G0W0@ωB97X-D3(BJ)//ωB97X-D3(BJ) predicts that gaseous BMe2(StBu) (name: (tert-butanethiolato)dimethylborane) has a vertical ionization energy from occupied level 1 (counted from the HOMO, degenerate levels as one) of 9.4 eV, a vertical ionization energy from occupied level 2 (counted from the HOMO, degenerate levels as one) of 10.2 eV, a vertical ionization energy from occupied level 3 (counted from the HOMO, degenerate levels as one) of 10.9 eV, a vertical ionization energy from occupied level 4 (counted from the HOMO, degenerate levels as one) of 11.9 eV, a vertical ionization energy from occupied level 5 (counted from the HOMO, degenerate levels as one) of 12.3 eV and a vertical ionization energy from occupied level 6 (counted from the HOMO, degenerate levels as one) of 13.2 eV.

G0W0@ωB97X-D3(BJ)//ωB97X-D3(BJ) predicts that gaseous WHCl2 (name: dichlorohydridotungsten) (remark: not checked against measurements) has a vertical ionization energy from occupied level 1 (counted from the HOMO, degenerate levels as one) of 8.3 eV, a vertical ionization energy from occupied level 2 (counted from the HOMO, degenerate levels as one) of 9.1 eV, a vertical ionization energy from occupied level 3 (counted from the HOMO, degenerate levels as one) of 9.4 eV, a vertical ionization energy from occupied level 4 (counted from the HOMO, degenerate levels as one) of 12.0 eV, a vertical ionization energy from occupied level 5 (counted from the HOMO, degenerate levels as one) of 12.4 eV and a vertical ionization energy from occupied level 6 (counted from the HOMO, degenerate levels as one) of 12.8 eV.

G0W0@ωB97X-D3(BJ)//ωB97X-D3(BJ) gives gaseous ReMe3 (name: trimethylrhenium) (remark: not checked against measurements) a vertical ionization energy from occupied level 1 (counted from the HOMO, degenerate levels as one) of 6.2 eV, a vertical ionization energy from occupied level 2 (counted from the HOMO, degenerate levels as one) of 7.1 eV, a vertical ionization energy from occupied level 3 (counted from the HOMO, degenerate levels as one) of 7.8 eV, a vertical ionization energy from occupied level 4 (counted from the HOMO, degenerate levels as one) of 10.5 eV, a vertical ionization energy from occupied level 5 (counted from the HOMO, degenerate levels as one) of 10.7 eV and a vertical ionization energy from occupied level 6 (counted from the HOMO, degenerate levels as one) of 10.9 eV.

G0W0@ωB97X-D3(BJ)//ωB97X-D3(BJ) gives gaseous AlCl2(NiPr2) (name: dichloro(diisopropylamido)aluminium) a vertical ionization energy from occupied level 1 (counted from the HOMO, degenerate levels as one) of 8.8 eV.

G0W0@ωB97X-D3(BJ)//ωB97X-D3(BJ) predicts that gaseous W(OH)4 (name: tetrahydroxotungsten) (remark: not checked against measurements) has a vertical ionization energy from occupied level 1 (counted from the HOMO, degenerate levels as one) of 7.0 eV, a vertical ionization energy from occupied level 2 (counted from the HOMO, degenerate levels as one) of 11.4 eV, a vertical ionization energy from occupied level 3 (counted from the HOMO, degenerate levels as one) of 11.7 eV, a vertical ionization energy from occupied level 4 (counted from the HOMO, degenerate levels as one) of 12.2 eV, a vertical ionization energy from occupied level 5 (counted from the HOMO, degenerate levels as one) of 12.6 eV and a vertical ionization energy from occupied level 6 (counted from the HOMO, degenerate levels as one) of 13.1 eV.

G0W0@ωB97X-D3(BJ)//ωB97X-D3(BJ) gives gaseous ZrF (name: zirconium monofluoride) (remark: not checked against measurements; a ground state's spin is unsure) a vertical ionization energy from occupied level 1 (counted from the HOMO, degenerate levels as one) of 6.6 eV, a vertical ionization energy from occupied level 2 (counted from the HOMO, degenerate levels as one) of 7.1 eV, a vertical ionization energy from occupied level 3 (counted from the HOMO, degenerate levels as one) of 7.9 eV, a vertical ionization energy from occupied level 4 (counted from the HOMO, degenerate levels as one) of 15.3 eV, a vertical ionization energy from occupied level 5 (counted from the HOMO, degenerate levels as one) of 15.7 eV and a vertical ionization energy from occupied level 6 (counted from the HOMO, degenerate levels as one) of 34.6 eV.

G0W0@ωB97X-D3(BJ)//ωB97X-D3(BJ) gives gaseous Ir(MeCp)(CO) (name: carbonyl(methylcyclopentadienyl)iridium) (remark: not checked against measurements; a ground state's spin is unsure) a vertical ionization energy from occupied level 1 (counted from the HOMO, degenerate levels as one) of 7.1 eV, a vertical ionization energy from occupied level 2 (counted from the HOMO, degenerate levels as one) of 7.2 eV, a vertical ionization energy from occupied level 3 (counted from the HOMO, degenerate levels as one) of 7.9 eV, a vertical ionization energy from occupied level 4 (counted from the HOMO, degenerate levels as one) of 8.3 eV, a vertical ionization energy from occupied level 5 (counted from the HOMO, degenerate levels as one) of 8.6 eV and a vertical ionization energy from occupied level 6 (counted from the HOMO, degenerate levels as one) of 8.9 eV.

G0W0@ωB97X-D3(BJ)//ωB97X-D3(BJ) predicts that gaseous MgCp (name: (cyclopentadienyl)magnesium) (remark: not checked against measurements) has a vertical ionization energy from occupied level 1 (counted from the HOMO, degenerate levels as one) of 6.9 eV, a vertical ionization energy from occupied level 2 (counted from the HOMO, degenerate levels as one) of 8.8 eV, a vertical ionization energy from occupied level 3 (counted from the HOMO, degenerate levels as one) of 13.0 eV, a vertical ionization energy from occupied level 4 (counted from the HOMO, degenerate levels as one) of 13.5 eV, a vertical ionization energy from occupied level 5 (counted from the HOMO, degenerate levels as one) of 13.7 eV and a vertical ionization energy from occupied level 6 (counted from the HOMO, degenerate levels as one) of 17.5 eV.

G0W0@ωB97X-D3(BJ)//ωB97X-D3(BJ) predicts that gaseous TaF4(NiPr2) (name: (diisopropylamido)tetrafluorotantalum) (remark: not checked against measurements) has a vertical ionization energy from occupied level 1 (counted from the HOMO, degenerate levels as one) of 9.8 eV, a vertical ionization energy from occupied level 2 (counted from the HOMO, degenerate levels as one) of 12.0 eV, a vertical ionization energy from occupied level 3 (counted from the HOMO, degenerate levels as one) of 12.7 eV, a vertical ionization energy from occupied level 4 (counted from the HOMO, degenerate levels as one) of 13.4 eV, a vertical ionization energy from occupied level 5 (counted from the HOMO, degenerate levels as one) of 13.7 eV and a vertical ionization energy from occupied level 6 (counted from the HOMO, degenerate levels as one) of 13.9 eV.

G0W0@ωB97X-D3(BJ)//ωB97X-D3(BJ) gives gaseous BiF5 (name: bismuth pentafluoride) a vertical ionization energy from occupied level 1 (counted from the HOMO, degenerate levels as one) of 15.5 eV.

G0W0@ωB97X-D3(BJ)//ωB97X-D3(BJ) predicts that gaseous CrO2(OH)(OiPr) (name: hydroxo(isopropoxo)dioxochromium) (remark: not checked against measurements) has a vertical ionization energy from occupied level 1 (counted from the HOMO, degenerate levels as one) of 11.0 eV, a vertical ionization energy from occupied level 2 (counted from the HOMO, degenerate levels as one) of 11.5 eV, a vertical ionization energy from occupied level 3 (counted from the HOMO, degenerate levels as one) of 11.7 eV, a vertical ionization energy from occupied level 4 (counted from the HOMO, degenerate levels as one) of 12.2 eV, a vertical ionization energy from occupied level 5 (counted from the HOMO, degenerate levels as one) of 12.7 eV and a vertical ionization energy from occupied level 6 (counted from the HOMO, degenerate levels as one) of 13.2 eV.

G0W0@ωB97X-D3(BJ)//ωB97X-D3(BJ) gives gaseous Mo(N2) (name: (dinitrogen)molybdenum) (remark: not checked against measurements) a vertical ionization energy from occupied level 1 (counted from the HOMO, degenerate levels as one) of 7.1 eV, a vertical ionization energy from occupied level 2 (counted from the HOMO, degenerate levels as one) of 8.2 eV, a vertical ionization energy from occupied level 3 (counted from the HOMO, degenerate levels as one) of 15.7 eV, a vertical ionization energy from occupied level 4 (counted from the HOMO, degenerate levels as one) of 16.9 eV, a vertical ionization energy from occupied level 5 (counted from the HOMO, degenerate levels as one) of 19.1 eV and a vertical ionization energy from occupied level 6 (counted from the HOMO, degenerate levels as one) of 34.9 eV.

G0W0@ωB97X-D3(BJ)//ωB97X-D3(BJ) predicts that gaseous MoCpCl (name: chloro(cyclopentadienyl)molybdenum) (remark: not checked against measurements) has a vertical ionization energy from occupied level 1 (counted from the HOMO, degenerate levels as one) of 6.6 eV, a vertical ionization energy from occupied level 2 (counted from the HOMO, degenerate levels as one) of 7.4 eV, a vertical ionization energy from occupied level 3 (counted from the HOMO, degenerate levels as one) of 7.5 eV, a vertical ionization energy from occupied level 4 (counted from the HOMO, degenerate levels as one) of 7.7 eV, a vertical ionization energy from occupied level 5 (counted from the HOMO, degenerate levels as one) of 10.0 eV and a vertical ionization energy from occupied level 6 (counted from the HOMO, degenerate levels as one) of 11.3 eV.

G0W0@ωB97X-D3(BJ)//ωB97X-D3(BJ) predicts that gaseous In(NHMe) (name: (methylamido)indium) has a vertical ionization energy from occupied level 1 (counted from the HOMO, degenerate levels as one) of 8.1 eV.

G0W0@ωB97X-D3(BJ)//ωB97X-D3(BJ) predicts that gaseous CoCl3 (name: cobalt trichloride) (remark: not checked against measurements) has a vertical ionization energy from occupied level 1 (counted from the HOMO, degenerate levels as one) of 11.5 eV, a vertical ionization energy from occupied level 2 (counted from the HOMO, degenerate levels as one) of 11.7 eV, a vertical ionization energy from occupied level 3 (counted from the HOMO, degenerate levels as one) of 12.3 eV, a vertical ionization energy from occupied level 4 (counted from the HOMO, degenerate levels as one) of 12.3 eV, a vertical ionization energy from occupied level 5 (counted from the HOMO, degenerate levels as one) of 12.4 eV and a vertical ionization energy from occupied level 6 (counted from the HOMO, degenerate levels as one) of 12.5 eV.

G0W0@ωB97X-D3(BJ)//ωB97X-D3(BJ) predicts that gaseous Ru(EtCp)2 (name: bis(ethylcyclopentadienyl)ruthenium) (remark: not checked against measurements) has a vertical ionization energy from occupied level 1 (counted from the HOMO, degenerate levels as one) of 7.2 eV, a vertical ionization energy from occupied level 2 (counted from the HOMO, degenerate levels as one) of 8.1 eV, a vertical ionization energy from occupied level 3 (counted from the HOMO, degenerate levels as one) of 8.5 eV, a vertical ionization energy from occupied level 4 (counted from the HOMO, degenerate levels as one) of 9.7 eV, a vertical ionization energy from occupied level 5 (counted from the HOMO, degenerate levels as one) of 9.9 eV and a vertical ionization energy from occupied level 6 (counted from the HOMO, degenerate levels as one) of 11.9 eV.

G0W0@ωB97X-D3(BJ)//ωB97X-D3(BJ) gives gaseous OBr2 (name: oxygen dibromide) a vertical ionization energy from occupied level 1 (counted from the HOMO, degenerate levels as one) of 10.3 eV, a vertical ionization energy from occupied level 2 (counted from the HOMO, degenerate levels as one) of 11.2 eV, a vertical ionization energy from occupied level 3 (counted from the HOMO, degenerate levels as one) of 11.5 eV, a vertical ionization energy from occupied level 4 (counted from the HOMO, degenerate levels as one) of 11.7 eV, a vertical ionization energy from occupied level 5 (counted from the HOMO, degenerate levels as one) of 14.8 eV and a vertical ionization energy from occupied level 6 (counted from the HOMO, degenerate levels as one) of 15.2 eV.

G0W0@ωB97X-D3(BJ)//ωB97X-D3(BJ) predicts that gaseous CrO2Cl(NH2) (name: amidochlorodioxochromium) (remark: not checked against measurements) has a vertical ionization energy from occupied level 1 (counted from the HOMO, degenerate levels as one) of 10.9 eV, a vertical ionization energy from occupied level 2 (counted from the HOMO, degenerate levels as one) of 11.4 eV, a vertical ionization energy from occupied level 3 (counted from the HOMO, degenerate levels as one) of 12.2 eV, a vertical ionization energy from occupied level 4 (counted from the HOMO, degenerate levels as one) of 12.2 eV, a vertical ionization energy from occupied level 5 (counted from the HOMO, degenerate levels as one) of 13.0 eV and a vertical ionization energy from occupied level 6 (counted from the HOMO, degenerate levels as one) of 13.7 eV.

G0W0@ωB97X-D3(BJ)//ωB97X-D3(BJ) gives gaseous La(NMe2)3 (name: tris(dimethylamido)lanthanum) (remark: not checked against measurements) a vertical ionization energy from occupied level 1 (counted from the HOMO, degenerate levels as one) of 7.2 eV, a vertical ionization energy from occupied level 2 (counted from the HOMO, degenerate levels as one) of 7.7 eV, a vertical ionization energy from occupied level 3 (counted from the HOMO, degenerate levels as one) of 9.7 eV, a vertical ionization energy from occupied level 4 (counted from the HOMO, degenerate levels as one) of 10.1 eV, a vertical ionization energy from occupied level 5 (counted from the HOMO, degenerate levels as one) of 12.3 eV and a vertical ionization energy from occupied level 6 (counted from the HOMO, degenerate levels as one) of 12.6 eV.

G0W0@ωB97X-D3(BJ)//ωB97X-D3(BJ) predicts that gaseous AlCl(OSiH3) (name: chloro(siloxo)aluminium) (remark: not checked against measurements) has a vertical ionization energy from occupied level 1 (counted from the HOMO, degenerate levels as one) of 8.9 eV, a vertical ionization energy from occupied level 2 (counted from the HOMO, degenerate levels as one) of 11.7 eV, a vertical ionization energy from occupied level 3 (counted from the HOMO, degenerate levels as one) of 12.3 eV, a vertical ionization energy from occupied level 4 (counted from the HOMO, degenerate levels as one) of 13.6 eV, a vertical ionization energy from occupied level 5 (counted from the HOMO, degenerate levels as one) of 13.9 eV and a vertical ionization energy from occupied level 6 (counted from the HOMO, degenerate levels as one) of 14.0 eV.

G0W0@ωB97X-D3(BJ)//ωB97X-D3(BJ) gives gaseous MoCl3(NH2) (name: amidotrichloromolybdenum) (remark: not checked against measurements) a vertical ionization energy from occupied level 1 (counted from the HOMO, degenerate levels as one) of 8.5 eV, a vertical ionization energy from occupied level 2 (counted from the HOMO, degenerate levels as one) of 9.1 eV, a vertical ionization energy from occupied level 3 (counted from the HOMO, degenerate levels as one) of 11.1 eV, a vertical ionization energy from occupied level 4 (counted from the HOMO, degenerate levels as one) of 11.3 eV, a vertical ionization energy from occupied level 5 (counted from the HOMO, degenerate levels as one) of 11.6 eV and a vertical ionization energy from occupied level 6 (counted from the HOMO, degenerate levels as one) of 12.1 eV.

G0W0@ωB97X-D3(BJ)//ωB97X-D3(BJ) predicts that gaseous AuBr2 (name: gold dibromide) (remark: not checked against measurements) has a vertical ionization energy from occupied level 1 (counted from the HOMO, degenerate levels as one) of 10.0 eV, a vertical ionization energy from occupied level 2 (counted from the HOMO, degenerate levels as one) of 10.2 eV, a vertical ionization energy from occupied level 3 (counted from the HOMO, degenerate levels as one) of 10.3 eV, a vertical ionization energy from occupied level 4 (counted from the HOMO, degenerate levels as one) of 10.6 eV, a vertical ionization energy from occupied level 5 (counted from the HOMO, degenerate levels as one) of 11.2 eV and a vertical ionization energy from occupied level 6 (counted from the HOMO, degenerate levels as one) of 11.3 eV.

G0W0@ωB97X-D3(BJ)//ωB97X-D3(BJ) gives gaseous CoCp(OH2) (name: aqua(cyclopentadienyl)cobalt) (remark: not checked against measurements) a vertical ionization energy from occupied level 1 (counted from the HOMO, degenerate levels as one) of 6.0 eV, a vertical ionization energy from occupied level 2 (counted from the HOMO, degenerate levels as one) of 6.7 eV, a vertical ionization energy from occupied level 3 (counted from the HOMO, degenerate levels as one) of 6.7 eV, a vertical ionization energy from occupied level 4 (counted from the HOMO, degenerate levels as one) of 7.5 eV, a vertical ionization energy from occupied level 5 (counted from the HOMO, degenerate levels as one) of 7.9 eV and a vertical ionization energy from occupied level 6 (counted from the HOMO, degenerate levels as one) of 8.1 eV.

G0W0@ωB97X-D3(BJ)//ωB97X-D3(BJ) gives gaseous CdH2 (name: cadmium dihydride) a vertical ionization energy from occupied level 1 (counted from the HOMO, degenerate levels as one) of 10.3 eV.

G0W0@ωB97X-D3(BJ)//ωB97X-D3(BJ) predicts that gaseous Si(CH2SiMe3)F3 (name: trifluoro(trimethylsilylmethyl)silane) has a vertical ionization energy from occupied level 1 (counted from the HOMO, degenerate levels as one) of 11.2 eV, a vertical ionization energy from occupied level 2 (counted from the HOMO, degenerate levels as one) of 11.4 eV, a vertical ionization energy from occupied level 3 (counted from the HOMO, degenerate levels as one) of 13.2 eV, a vertical ionization energy from occupied level 4 (counted from the HOMO, degenerate levels as one) of 13.9 eV, a vertical ionization energy from occupied level 5 (counted from the HOMO, degenerate levels as one) of 14.2 eV and a vertical ionization energy from occupied level 6 (counted from the HOMO, degenerate levels as one) of 14.5 eV.

G0W0@ωB97X-D3(BJ)//ωB97X-D3(BJ) predicts that gaseous Ir(Me-amd)(CO)2 (name: dicarbonyl(N,N'-dimethylacetamidinato)iridium) (remark: not checked against measurements) has a vertical ionization energy from occupied level 1 (counted from the HOMO, degenerate levels as one) of 7.7 eV, a vertical ionization energy from occupied level 2 (counted from the HOMO, degenerate levels as one) of 7.8 eV, a vertical ionization energy from occupied level 3 (counted from the HOMO, degenerate levels as one) of 8.6 eV, a vertical ionization energy from occupied level 4 (counted from the HOMO, degenerate levels as one) of 9.5 eV, a vertical ionization energy from occupied level 5 (counted from the HOMO, degenerate levels as one) of 9.8 eV and a vertical ionization energy from occupied level 6 (counted from the HOMO, degenerate levels as one) of 10.8 eV.

G0W0@ωB97X-D3(BJ)//ωB97X-D3(BJ) predicts that gaseous AsS2 (name: arsenic disulfide) (remark: not checked against measurements) has a vertical ionization energy from occupied level 1 (counted from the HOMO, degenerate levels as one) of 9.5 eV, a vertical ionization energy from occupied level 2 (counted from the HOMO, degenerate levels as one) of 10.0 eV, a vertical ionization energy from occupied level 3 (counted from the HOMO, degenerate levels as one) of 10.1 eV, a vertical ionization energy from occupied level 4 (counted from the HOMO, degenerate levels as one) of 11.8 eV, a vertical ionization energy from occupied level 5 (counted from the HOMO, degenerate levels as one) of 12.3 eV and a vertical ionization energy from occupied level 6 (counted from the HOMO, degenerate levels as one) of 12.8 eV.

G0W0@ωB97X-D3(BJ)//ωB97X-D3(BJ) gives gaseous FeO2 (name: iron dioxide) (remark: not checked against measurements; a ground state's spin is unsure) a vertical ionization energy from occupied level 1 (counted from the HOMO, degenerate levels as one) of 10.6 eV, a vertical ionization energy from occupied level 2 (counted from the HOMO, degenerate levels as one) of 10.8 eV, a vertical ionization energy from occupied level 3 (counted from the HOMO, degenerate levels as one) of 11.1 eV, a vertical ionization energy from occupied level 4 (counted from the HOMO, degenerate levels as one) of 11.8 eV, a vertical ionization energy from occupied level 5 (counted from the HOMO, degenerate levels as one) of 11.9 eV and a vertical ionization energy from occupied level 6 (counted from the HOMO, degenerate levels as one) of 12.2 eV.

G0W0@ωB97X-D3(BJ)//ωB97X-D3(BJ) gives gaseous WOF4(OMe2) (name: (dimethyl ether)tetrafluorooxotungsten) (remark: not checked against measurements) a vertical ionization energy from occupied level 1 (counted from the HOMO, degenerate levels as one) of 11.9 eV, a vertical ionization energy from occupied level 2 (counted from the HOMO, degenerate levels as one) of 13.3 eV, a vertical ionization energy from occupied level 3 (counted from the HOMO, degenerate levels as one) of 13.4 eV, a vertical ionization energy from occupied level 4 (counted from the HOMO, degenerate levels as one) of 14.3 eV, a vertical ionization energy from occupied level 5 (counted from the HOMO, degenerate levels as one) of 14.6 eV and a vertical ionization energy from occupied level 6 (counted from the HOMO, degenerate levels as one) of 14.6 eV.

G0W0@ωB97X-D3(BJ)//ωB97X-D3(BJ) gives gaseous GeMe3Cl (name: chlorotrimethylgermane) a vertical ionization energy from occupied level 1 (counted from the HOMO, degenerate levels as one) of 10.6 eV, a vertical ionization energy from occupied level 2 (counted from the HOMO, degenerate levels as one) of 11.9 eV, a vertical ionization energy from occupied level 3 (counted from the HOMO, degenerate levels as one) of 14.3 eV, a vertical ionization energy from occupied level 4 (counted from the HOMO, degenerate levels as one) of 14.8 eV and a vertical ionization energy from occupied level 5 (counted from the HOMO, degenerate levels as one) of 16.6 eV.

G0W0@ωB97X-D3(BJ)//ωB97X-D3(BJ) gives gaseous Si(OH)3(OEt) (name: ethoxytrihydroxysilane) a vertical ionization energy from occupied level 1 (counted from the HOMO, degenerate levels as one) of 11.0 eV, a vertical ionization energy from occupied level 2 (counted from the HOMO, degenerate levels as one) of 11.6 eV, a vertical ionization energy from occupied level 3 (counted from the HOMO, degenerate levels as one) of 12.1 eV, a vertical ionization energy from occupied level 4 (counted from the HOMO, degenerate levels as one) of 12.9 eV, a vertical ionization energy from occupied level 5 (counted from the HOMO, degenerate levels as one) of 13.4 eV and a vertical ionization energy from occupied level 6 (counted from the HOMO, degenerate levels as one) of 13.7 eV.

G0W0@ωB97X-D3(BJ)//ωB97X-D3(BJ) predicts that gaseous O2 (name: oxygen) (remark: not checked against measurements) has a vertical ionization energy from occupied level 1 (counted from the HOMO, degenerate levels as one) of 12.5 eV, a vertical ionization energy from occupied level 2 (counted from the HOMO, degenerate levels as one) of 16.8 eV, a vertical ionization energy from occupied level 3 (counted from the HOMO, degenerate levels as one) of 18.2 eV, a vertical ionization energy from occupied level 4 (counted from the HOMO, degenerate levels as one) of 19.5 eV, a vertical ionization energy from occupied level 5 (counted from the HOMO, degenerate levels as one) of 19.6 eV and a vertical ionization energy from occupied level 6 (counted from the HOMO, degenerate levels as one) of 24.5 eV.